When Co1 In1 Ni1 Sb1 (#51) (-3% (100) biaxial strain) is calculated with HSE06 (remark: doubtful: the cells may be in different spin or electronic states, so their differences needn't come from the stated change), the average DOS within approximately ±0.2 eV of the Fermi level is 0.315 states/eV per atom, the spin polarisation near the Fermi level is -0.15 % and the largest atomic spin magnetic moment is 1.548 μB.

When Se3 Si1 (#11) is calculated with vdW-DF2, the average DOS within approximately ±0.2 eV of the Fermi level is 0.260 states/eV per atom.

When C5 Si2 Ti2 W1 (#160) is calculated with optB88-vdW, the average DOS within approximately ±0.2 eV of the Fermi level is 0.341 states/eV per atom.

When Cu5 Ge1 Sn1 (#123) is calculated with TM, the average DOS within approximately ±0.2 eV of the Fermi level is 0.303 states/eV per atom.

We ran PBEsol+SOC on SrNiHgGa2 (P4/mmm) and found that its average DOS within approximately ±0.2 eV of the Fermi level is 0.553 states/eV per atom.

When Pd5 V1 (#65) (-2.4% (100) biaxial strain) is calculated with PBEsol, the average DOS within approximately ±0.2 eV of the Fermi level is 0.982 states/eV per atom, the spin polarisation near the Fermi level is 19.16 %, the largest atomic spin magnetic moment is 0.392 μB, the elastic strain energy is 12.95 meV/atom and the average in-plane normal stress (+ tensile, − compressive) is -6.474 GPa.

We ran HSEsol on SrNiSn3 (I4mm) and found that its average DOS within approximately ±0.2 eV of the Fermi level is 0.270 states/eV per atom.

We ran vdW-DF-cx on N2 Nb1 Ti1 (#123) (+1.6% (001) biaxial strain) and found that its average DOS within approximately ±0.2 eV of the Fermi level is 0.491 states/eV per atom, its average electron speed at the Fermi level is 7.492 10⁵ m/s and its average in-plane normal stress (+ tensile, − compressive) is 11.00 GPa.

When Co1 Ni4 Si3 Y2 (#115) (-1% [100] uniaxial strain) is calculated with PBEsol, the average DOS within approximately ±0.2 eV of the Fermi level is 0.829 states/eV per atom, the spin polarisation near the Fermi level is -21.26 %, the largest atomic spin magnetic moment is 1.465 μB, the elastic strain energy is 0.807 meV/atom and the uniaxial tensile stress (negative in compression) is -1.414 GPa.

We ran PBEsol on Al3 Ni1 Pt1 (#156) and found that its average DOS within approximately ±0.2 eV of the Fermi level is 0.210 states/eV per atom, its Hill shear modulus is 83.62 GPa, its E<sub>VRH</sub> is 211.8 GPa, its elastic tensor component C<sub>11</sub> is 246.3 GPa, its elastic tensor component C<sub>12</sub> is 98.80 GPa and its elastic tensor component C<sub>13</sub> is 92.14 GPa.

When HTT La<sub>2</sub>NiO<sub>4</sub> (sheared by +3.6% between the [100] and [001] axes) is calculated with BEEF-vdW (remark: not the ground state), the average DOS within approximately ±0.2 eV of the Fermi level is 0.288 states/eV per atom, the spin polarisation near the Fermi level is -59.32 %, the largest atomic spin magnetic moment is 1.018 μB and the elastic strain energy is 3.240 meV/atom. Experimentally, unstrained La2NiO4 (phase not stated) has an ordered moment of 1.68 μB (for Ni, neutron diffraction).

We ran SCAN+rVV10 on Hf2 Se4 Te2 Zr1 (#164) and found that its average DOS within approximately ±0.2 eV of the Fermi level is 0.147 states/eV per atom.

When Ge1 Mn2 (#194) (-3% [0001] uniaxial strain) is calculated with PBEsol, the average DOS within approximately ±0.2 eV of the Fermi level is 1.007 states/eV per atom, the spin polarisation near the Fermi level is -11.80 %, the largest atomic spin magnetic moment is 1.930 μB, the elastic strain energy is 12.58 meV/atom and the uniaxial tensile stress (negative in compression) is -10.40 GPa.

When Mn2CuNiSe4 (P-42m) is calculated with optB88-vdW, the average DOS within approximately ±0.2 eV of the Fermi level is 0.501 states/eV per atom, the spin polarisation near the Fermi level is 93.79 % and the largest atomic spin magnetic moment is 3.426 μB.

When Al3 Ni1 Ru2 (#123) is calculated with LDA, the average DOS within approximately ±0.2 eV of the Fermi level is 0.552 states/eV per atom.

When Ba2YZrO6 (C2/m) (at 20 GPa) is calculated with r2SCAN (remark: doubtful: the average over energy may be far from the value at the Fermi level itself, and can even change the other way), the average DOS within approximately ±0.2 eV of the Fermi level is 1.021 states/eV per atom.

We ran r2SCAN on BaSrPt2Ga3 (Cm) and found that its average DOS within approximately ±0.2 eV of the Fermi level is 0.436 states/eV per atom.

When Ag1 Cu2 Ru1 (#10) (+3.6% equibiaxial strain in (001), other strain components zero) is calculated with PBEsol, the average DOS within approximately ±0.2 eV of the Fermi level is 0.547 states/eV per atom, the average electron speed at the Fermi level is 4.343 10⁵ m/s, the elastic strain energy is 44.07 meV/atom and the average in-plane normal stress (+ tensile, − compressive) is 13.41 GPa.

We ran LDA on Ga2 Ir3 Sr1 (#191) (sheared by +1.12% between the [1-100] and [11-20] axes) (remark: doubtful) and found that its average DOS within approximately ±0.2 eV of the Fermi level is 0.540 states/eV per atom.

When HfPd5 (Cmmm) (on the lattice of MoPd5) is calculated with PBEsol, the average DOS within approximately ±0.2 eV of the Fermi level is 0.438 states/eV per atom.

We ran HSE06 on Co4 Rh1 Ta1 (#216) and found that its average DOS within approximately ±0.2 eV of the Fermi level is 0.514 states/eV per atom, its spin polarisation near the Fermi level is -41.78 % and its largest atomic spin magnetic moment is 2.083 μB.

We ran HSE06 on Hf3 Pd1 Sb2 Zr3 (#189) (+4.5% equibiaxial strain in (0001), other strain components zero) and found that its average DOS within approximately ±0.2 eV of the Fermi level is 0.381 states/eV per atom.

We ran PBEsol on Au1 Pd2 Ta1 (#139) and found that its average DOS within approximately ±0.2 eV of the Fermi level is 0.601 states/eV per atom, its average electron speed at the Fermi level is 3.514 10⁵ m/s, its Hill shear modulus is 85.72 GPa, its E<sub>VRH</sub> is 228.9 GPa, its elastic tensor component C<sub>11</sub> is 298.8 GPa and its elastic tensor component C<sub>12</sub> is 214.7 GPa.

When Al2 Nb1 (#181) is calculated with HSE06, the average DOS within approximately ±0.2 eV of the Fermi level is 0.518 states/eV per atom.